DFT results

When Ca2Pt9B6 in R-3m is calculated with DFT-r2SCAN, the density is 12.37 g/cm³, the cohesive energy is 5.91 eV/atom and the states at Fermi level is 0.22 per eV per atom. We ran PBEsol against the same mixture on monoclinic Au2CsRb in C2/c (compare: mixture) and found that its energy in PBEsol above the mixture of its competing phases is 25 meV per atom.